Calculated properties

GGA-PBEsol gives Co2ZnSn4 (space group R-3m) an enthalpy of formation of -0.11 eV per atom.